Task: estimate the B3LYP-D4/C-PCM result for the second intermediate along the pathway by which H₃PO₄ breaks the Zr–O bond of Zr(OH)₂F-OZr(OH)₃ (a cluster representing ZrO₂) in water (3 further explicit waters, etchant at 1 mol/L, a path on which the metal first binds the new group; at this point: with the bond whole and a new group other than water on the metal).
Answer: interatomic distance r(Zr-O) for the bond to the departing group 2.206 Å

Task: estimate the B3LYP-D4/C-PCM result for the second transition state for Zr–O bond cleavage in Zr(OH)₃-OZr(OH)₃ (ZrO₂ cluster model) by HF in aqueous solution (6 further explicit waters, etchant at 1 mol/L, a path on which the metal first binds the new group; at this point: 2 H transfers).
Answer: interatomic distance r(Zr-O) for the bond to the departing group 2.101 Å and abs(ν_imag) 517 cm⁻¹

Q: What does B3LYP-D4/C-PCM give for the first transition state in the aqueous cleavage of the Zr-O bond of ZrF3-OSi(OH)3 (a cluster model of a silicate of Zr) by HCl (3 further explicit waters, etchant at 1 mol/L, its parts already together, a path on which the metal first binds the new group; at this point: Zr-Cl forms)?
A: The interatomic distance r(Zr-O) for the bond to the departing group is 2.010 Å, the abs(ν_imag) is 80 cm⁻¹, the length of the forming Zr–Cl bond is 3.269 Å and the angle of the bond being formed to the leaving-group bond is 76 degrees.

Task: estimate the ωB97X-D3(BJ) result for the gas-phase protolysis Zr(OH)2Cl2 + H2O → Zr(OH)3Cl + HCl.
Answer: length of the new zirconium–oxygen bond in the first reaction product 1.91 Å, Mayer's bond order for the new zirconium-oxygen bond in the first-listed product 0.94, charge on Zr in the first product from Hirshfeld population analysis 0.83 e, interatomic distance R(H-Cl) of the newly created bond in the second product 1.28 Å and MBO of the newly formed H–Cl bond in product 2 0.99